DFT (LDA) run on Se in C2/m, pressure: 1 GPa (remark: doubtful: it includes the strain energy of another functional's geometry) finished: enthalpy relative to the P3221 structure = 64.63 meV/atom